crystal  space group  case  theory  remark  result
amorphous In-Ga-Zn-O (In:Ga:Zn = 1:1:4)  -  O atom (of those within 4 Å) whose 1s level changes most at an O vacancy holding one H (charge -1; with two electrons trapped on metals)  HSE06 ΔSCF on r²SCAN geometries  not checked against measurements; a learned potential made the glass; without the cell's charged background, about 0.2 eV higher per unit of positive charge; most sites may ionize in a larger cell; some sites include a lasting rearrangement of the glass; most sites are probably less stable than at charge +1  site-averaged O 1s CLS (12 sites, site BE minus mean O BE in the defect-free film) -0.52 eV; O 1s binding energy minus its mean over O atoms in the defect-free film, lowest of 12 sites -1.47 eV; highest of 12 site-resolved oxygen 1s binding-energy shifts, with the oxygen mean in the defect-free film taken as zero 0.38 eV
aqueous Si-Si bond oxidation reaction Si(SiH3)F2-SiH3 + H2SO5 (cluster model of silicon)  -  3 further explicit waters, etchant at 1 mol/L, its parts already together, multistep oxidation  LC-ωPBE-D3(BJ)/SMD//B3LYP-D4  this method missed its lab check; a structure keeps a stray imaginary mode  ΔG(separated reactants → reactant complex) at 25 °C 19.1 kJ/mol
amorphous HfO2 with 6.7 F per nm²  -  reaction Hf* + 4 F* + C2H6(g) → Hf vacancy + HfF3(C2H5)(g) + HF(g) at a top Hf atom (originally bonded to 5 F and 1 O), 1.19 nm² cell  RPBE//r²SCAN+rVV10  r2SCAN+rVV10 missed its lab check on which materials etch; one patch of a glass that a learned potential made; the surface is metastable, as it has a lower form  energy of the overall reaction per atom removed 3.83 eV
fragmentation of surface-bound Al(CH3)3 into surface-bound Al(CH3)2 and CH3 on Al3Sc(111) with Al/Sc termination and a pre-existing Sc adlayer of 10.3 atoms nm⁻²  -  1.16 nm² cell  optB88-vdW//rev-vdW-DF2  the same calculation in rev-vdW-DF2 missed its lab check on clean surfaces' barriers; the barrier may be too high, as the path starts above the reactants' lowest state  transition-state energy relative to the gas-phase reactant -2.08 eV; difference in gas-referenced transition-state energy between the covered and clean surfaces (covered − clean) -1.22 eV
clean Cu(100)  -  ordered monolayer of the phosphonic acid C8H19O3P (R-PO(OH)2 → RPO3* + H2, R = octyl)  optB88-vdW on rev-vdW-DF2 geometries  not checked against measurements; a small difference, which magnifies errors  ΔE_rxn per additional molecule for a coverage change from 3.94 to 4.51 nm⁻² (exothermic if negative) 0.0 eV; ΔE_rxn per additional molecule for a coverage change from 4.51 to 5.26 nm⁻² (exothermic if negative) 2.5 eV
α-GeSe  -  selenium-site tin  r²SCAN+rVV10 with HSE06 band edges  a charge may not be stable  ZPL position for hole capture by a center of charge -1 0.74 eV; reorganisation energy λ for hole capture by a centre of charge -1 0.17 eV; ⟨ħω⟩ (h⁺ capture, initial q = -1) 16 meV; Huang–Rhys factor S (lower bound, hole capture, q = -1) 10.5; classical barrier for nonradiative hole capture in charge state -1 0.48 eV; emission FWHM at 300 K for hole capture in charge state -1 0.22 eV
amorphous-phase In2O3  -  O atom (bonded to 4 In; 3.78 Å from the defect) at an O vacancy holding one H (charge -1; as H on metal; the missing O was bonded to 3 In; nearest metals In at 2.1 Å, In at 2.4 Å, In at 2.5 Å, In at 3.2 Å and In at 3.6 Å)  LAK on r²SCAN geometries  such values missed their lab check; a learned potential made the glass; it may ionize in a larger cell; metals trap two of the electrons, and in HSE06 such forms are almost never as stable as charge +1; includes a lasting rearrangement of the glass  ¹⁷O C_Q -1.47 MHz
gaseous ZnEt2(py)  -  name: diethyl(pyridine)zinc  ωB97X-D3(BJ)  -  distance from central Zn to ligand C 1.984 Å; zinc–nitrogen distance 2.289 Å; C–Zn–C interatomic angle 158 degrees; angle subtended at Zn by C and N 101 degrees
Rh  #225  Bi substituting for Rh at the (111) coherent twin boundary  r2SCAN  this method missed its lab check  Δγ per 1% of sites (dilute random solution estimate) -3.1 mJ/m²
the gas-phase dissociative electron attachment e⁻ + InMe3(NMe3) → InMe2(NMe3)⁻ + CH3  -  -  B2GP-PLYP-D3(BJ)//ωB97X-D3(BJ)  not checked against measurements  thermodynamic energy threshold E_thr at 0 K 1.99 eV
TiC  #225  hydrogen at an interstitial site, most stable site, H next to 1 C, H taken from H2 gas  PBEsol on rescaled r²SCAN geometries  not checked against measurements  energy of solution ΔE_sol (ZPE not included) 0.81 eV; heat of solution with the ZPE correction calculated in r2SCAN 0.99 eV
gas-phase reaction [Sn(OiPr)2]2 → 2 Sn(OiPr)2  -  -  a collision-limit estimate on PBE0-D3(BJ)  not checked against measurements  log10 of the upper-bound first-order rate constant (s⁻¹) in the high-pressure limit at 200 °C 3.6; log10 of the upper-bound first-order rate constant (s⁻¹) in the high-pressure limit at 300 °C 6.7; log10 of the upper-bound first-order rate constant (s⁻¹) in the high-pressure limit at 400 °C 8.8
SiH2I2 adsorbed on α-quartz SiO2(0001) with 9.7 geminal silanols per nm²  -  coverage 0.70 per nm², intact  r²SCAN+rVV10  -  surface deformation energy 0.01 eV; energy cost of distorting the adsorbate from its free geometry to its adsorbed geometry 0.00 eV; interaction energy of the strained adsorbate and surface in the distortion/interaction analysis -0.47 eV; nonlocal vdW term of the adsorption energy -0.30 eV; adsorption ΔZPE 0.01 eV; highest adsorbate harmonic frequency 2265 1/cm
SiF4 adsorbed on Si-terminated PtSi(011) (axes b < a < c)  -  -  optB88-vdW//rev-vdW-DF2  the same calculation in rev-vdW-DF2 missed its lab check  adsorption energy E_ads (negative = bound) -0.30 eV; formation energy w.r.t. HF(g) + SiH4(g) + H2(g) -5.66 eV
amorphous-phase InGaZnO4  -  O atom (bonded to 3 In and 1 Zn; 3.63 Å from the defect) at an O vacancy (charge +2; the missing O was bonded to 1 Ga and 3 Zn; nearest metals Zn at 2.1 Å, Zn at 2.6 Å, Zn at 2.7 Å, Ga at 2.9 Å and In at 3.5 Å)  LAK on r²SCAN geometries  such values missed their lab check; a learned potential made the glass  ¹⁷O C_Q -3.07 MHz
La-doped monoclinic Hf0.5Zr0.5O2 (P21/c) with La on 12.5% of cation sites and charge-compensating vacancies on 3.12% of O sites  -  clamped to the polar phase's (001) plane at 0% biaxial strain, in its own lowest orientation, one quasi-random Hf14Zr14La4O62 cell  r²SCAN+rVV10  -  V per cation 35.75 Å^3; average in-plane normal stress, (σ_1 + σ_2)/2, tension positive -1.4 GPa